Simulation summary

crystal  symmetry  case  theory  remark  result  experiment
TiSiGe  Fdd2  +2% uniaxial strain parallel to [100]  r²SCAN  -  largest Si–ligand distance in the first coordination shell 2.880 angstrom; mean transverse strain ε_trans -0.256 %  -
CuAl2-type Mo₂B  -  +1.5% biaxial strain parallel to (100)  r²SCAN  -  density of states N(E) averaged over approximately E_F ± 0.2 eV 0.637 states/eV per atom; energy difference ΔE with respect to the unstrained lattice 8.896 meV per atom; mean in-plane stress (negative in compression) 7.748 GPa  -
In₃LaY₄O₁₂  P1̄  -  MN12-SX  -  calculated band gap 3.53 eV  -
NiCdC₂O₆  R3̄  -  HISS  -  magnetic moment 0.20 Bohr magnetons per atom  -
WGeO₄  Pnna  -1% biaxial strain parallel to (001)  TPSS  -  calculated smallest valence-to-conduction band gap at the same k-point 1.190 eV  -
Ni8Cd  I4/mmm  -  SCAN+rVV10  -  density of states N(E) averaged over approximately E_F ± 0.2 eV 1.168 states/eV per atom; spin polarisation in the vicinity of the Fermi level -72.86 %; largest local magnetic moment (spin contribution) 0.726 μB  -
Mo₃NbS₇Se  P3m1  -  HSE06+D3(BJ)  -  density of states N(E) averaged over approximately E_F ± 0.4 eV 0.165 states/eV per atom  -
Zr3NO  R-3  +3.38% shear strain between [1-100] and [0001]  MACE-MPA-0 (machine-learned potential)  -  energy difference ΔE with respect to the unstrained lattice 4.389 meV per atom; shear component of the stress tensor 2.795 GPa  -
RbCs₃Cl₄  Im3̄m  -  PET-MAD-S 1.6 (machine-learned potential)  -  polycrystalline longitudinal sound velocity 2.996 km s⁻¹; transverse acoustic velocity v_T in polycrystalline form 1.819 km s⁻¹; elastic-constant Debye temperature T_D 183.9 K  -
WTa₃O₈  I4/mmm  -  r²SCAN  -  calculated band gap 0.00 eV  -
ZrTa4Mo  Amm2  -3% biaxial strain in the (010) plane  GGA-PBEsol  -  volume 17.4 A^3/atom  -
InAg₂AsTe₄  I4̄  -  HSE  -  calculated band gap 1.03 eV  -
C₁₄H₃₀Cl₂N₄O₈  P1  at a pressure of 3 GPa  M05-2X  -  calculated smallest valence-to-conduction band gap at the same k-point 9.043 eV  -
C₁₂H₂₄As₂Te₂  P1̄  -  PET-OMAD-S+D3(BJ) (machine-learned potential)  -  enthalpy of formation -0.01 eV/atom  -
HfSiO4  P-4m2  -  SevenNet-l3i5 (machine-learned potential)  -  enthalpy of formation -2.63 eV/atom  HfSiO4 (hafnon (zircon structure), I41/amd): formation enthalpy = -2050.6 kJ/mol, or -3.5422 eV/atom (298 K, drop solution calorimetry)
TiNiO₃  R3  -  HSE  doubtful: it includes the strain energy of another functional's geometry  E_rel (reference: R32 ordering, 88% unlike pairs) 16.09 meV per atom  -